Calculated properties

compound & space group & case & theory & result & experimental value \\
\hline
trirutile Fe2TeO6 & - & - & r2SCAN+U+rVV10 & volumetric mass density 5.76 g/cm^3; E_hull (compound itself excluded from the hull) -96 meV atom⁻¹ & - \\
KO2 & Immm & - & r2SCAN+rVV10 & volumetric mass density 2.42 g/cm^3; E_hull (compound itself excluded from the hull) -67 meV atom⁻¹; cohesive energy 3.20 eV atom⁻¹ & KO2 (tetragonal, I4/mmm): density = 2.16 g/cm³ \\
YCo4Cu & No. 164 & - & r2SCAN & volumetric mass density 7.78 g/cm^3; E_hull (compound itself excluded from the hull) 69 meV atom⁻¹; cohesive energy 4.53 eV atom⁻¹; DOS at the Fermi level 0.96 per eV per atom & - \\
sulvanite Cu3NbSe4 & P-43m & - & r2SCAN & volumetric mass density 5.48 g/cm^3; cohesive energy 4.14 eV atom⁻¹ & - \\
MgGeF6 & Pna21 & - & r2SCAN & volumetric mass density 3.86 g/cm^3; E_hull (compound itself excluded from the hull) 31 meV atom⁻¹; cohesive energy 4.47 eV atom⁻¹ & - \\
K2SO3 & No. 164 & - & r2SCAN+rVV10 & volumetric mass density 2.53 g/cm^3; E_hull (compound itself excluded from the hull) 89 meV atom⁻¹; cohesive energy 4.15 eV atom⁻¹ & - \\
Th3C & No. 71 & - & r2SCAN & volumetric mass density 10.95 g/cm^3; cohesive energy 6.53 eV atom⁻¹; DOS at the Fermi level 0.94 per eV per atom & - \\
ZnI2 & No. 122 & - & r2SCAN+rVV10 & volumetric mass density 4.90 g/cm^3; E_hull (compound itself excluded from the hull) -167 meV atom⁻¹; cohesive energy 2.20 eV atom⁻¹ & ZnI2 (I41/acd): density = 4.74 g/cm³ (298 K), cohesive energy = 132 kcal/mol \\
MgBeSi2N4 & No. 4 & - & r2SCAN & volumetric mass density 3.19 g/cm^3; E_hull (compound itself excluded from the hull) 50 meV atom⁻¹; cohesive energy 5.58 eV atom⁻¹ & - \\
CrTi3O6 & No. 206 & - & r2SCAN+U+rVV10 & volumetric mass density 4.53 g/cm^3 & - \\
Cu4TiTe4 & No. 38 & - & r2SCAN & volumetric mass density 6.29 g/cm^3; E_hull (compound itself excluded from the hull) 118 meV atom⁻¹; cohesive energy 3.50 eV atom⁻¹; DOS at the Fermi level 0.34 per eV per atom & - \\
Si2H6S & No. 34 & - & r2SCAN+D4 & volumetric mass density 1.27 g/cm^3 & - \\
CuZrNb2Se6 & No. 193 & - & r2SCAN+rVV10 & volumetric mass density 6.54 g/cm^3; E_hull (compound itself excluded from the hull) 75 meV atom⁻¹; cohesive energy 5.00 eV atom⁻¹; DOS at the Fermi level 0.39 per eV per atom & - \\
Ti6AlGe & No. 123 & - & r2SCAN & volumetric mass density 4.95 g/cm^3; E_hull (compound itself excluded from the hull) 67 meV atom⁻¹; cohesive energy 4.78 eV atom⁻¹; DOS at the Fermi level 0.83 per eV per atom & - \\
Nb2Co2GeSi & No. 160 & - & r2SCAN & volumetric mass density 7.51 g/cm^3; E_hull (compound itself excluded from the hull) 33 meV atom⁻¹; cohesive energy 5.71 eV atom⁻¹ & - \\
Hf4TiN4Cl & P-3m1 & no spin & PBE & volumetric mass density 10.34 g/cm^3; cohesive energy 6.93 eV atom⁻¹; DOS at the Fermi level 0.40 per eV per atom & - \\
Li2CoS2 & No. 115 & - & r2SCAN & volumetric mass density 2.77 g/cm^3; cohesive energy 3.75 eV atom⁻¹ & - \\
KMg4Sb3 & No. 166 & - & r2SCAN & volumetric mass density 3.42 g/cm^3; E_hull (compound itself excluded from the hull) -2 meV atom⁻¹; cohesive energy 2.52 eV atom⁻¹ & - \\
B4O5S & No. 5 & - & PBE & volumetric mass density 0.96 g/cm^3; E_hull (compound itself excluded from the hull) 10 meV atom⁻¹; cohesive energy 6.40 eV atom⁻¹ & - \\
Li3RhO3 & No. 8 & - & r2SCAN & volumetric mass density 4.62 g/cm^3; E_hull (compound itself excluded from the hull) 23 meV atom⁻¹; cohesive energy 4.31 eV atom⁻¹ & - \\
Cs2Ba2BiI3 & No. 166 & - & r2SCAN & volumetric mass density 4.48 g/cm^3; E_hull (compound itself excluded from the hull) 9 meV atom⁻¹; cohesive energy 3.11 eV atom⁻¹ & - \\
As & Pmmn & - & r2SCAN & volumetric mass density 4.58 g/cm^3; cohesive energy 2.85 eV atom⁻¹ & As (R-3m): cohesive energy = 302.5 kJ/mol (enthalpy of atomisation); As (trigonal, R-3m): density = 5.7 g/cm³ (native mineral) \\
Sr14Al8Ge3 & No. 148 & - & r2SCAN & volumetric mass density 3.32 g/cm^3; E_hull (compound itself excluded from the hull) -10 meV atom⁻¹; cohesive energy 3.03 eV atom⁻¹ & - \\
ZnIn2SnN4 & I-42m & - & r2SCAN & volumetric mass density 6.71 g/cm^3; E_hull (compound itself excluded from the hull) 20 meV atom⁻¹; cohesive energy 3.66 eV atom⁻¹ & - \\
CrAs2O7 & No. 1 & - & r2SCAN & volumetric mass density 4.39 g/cm^3; E_hull (compound itself excluded from the hull) 43 meV atom⁻¹; cohesive energy 4.38 eV atom⁻¹ & - \\
ScW8N & No. 129 & - & r2SCAN & volumetric mass density 16.84 g/cm^3; E_hull (compound itself excluded from the hull) 85 meV atom⁻¹; cohesive energy 7.61 eV atom⁻¹; DOS at the Fermi level 0.39 per eV per atom & - \\
ScMn2Si2 & No. 139 & - & r2SCAN & volumetric mass density 4.77 g/cm^3; E_hull (compound itself excluded from the hull) -11 meV atom⁻¹; cohesive energy 4.54 eV atom⁻¹; DOS at the Fermi level 0.39 per eV per atom & - \\
Cs2LiCrI6 & P-3m1 & - & r2SCAN+rVV10 & volumetric mass density 4.73 g/cm^3; E_hull (compound itself excluded from the hull) -6 meV atom⁻¹; cohesive energy 2.84 eV atom⁻¹ & - \\
L1₁-ordered PtCu & - & - & PBE & volumetric mass density 15.33 g/cm^3; E_hull (compound itself excluded from the hull) -53 meV atom⁻¹; cohesive energy 4.69 eV atom⁻¹; DOS at the Fermi level 0.42 per eV per atom & PtCu (rhombohedral mineral, R-3m): density = 15.63 g/cm³ (calculated from X-ray cell) \\
SrY2Te4 & No. 166 & - & PBE & volumetric mass density 4.94 g/cm^3; E_hull (compound itself excluded from the hull) 55 meV atom⁻¹; cohesive energy 4.29 eV atom⁻¹ & - \\
La5Al8 & Immm & - & r2SCAN & volumetric mass density 4.29 g/cm^3; E_hull (compound itself excluded from the hull) 40 meV atom⁻¹; cohesive energy 4.20 eV atom⁻¹; DOS at the Fermi level 0.52 per eV per atom & - \\
spinel FeV2O4 & - & - & r2SCAN+U & volumetric mass density 4.83 g/cm^3; E_hull (compound itself excluded from the hull) -36 meV atom⁻¹ & density = 4.89 g/cm³ (spinel, X-ray density) \\